Y6Ag2Zn in Immm by r²SCAN => reflectance at 450 nm 53 %, reflectance at 550 nm 56 %, reflectance at 633 nm 56 %, reflectance at 650 nm 57 %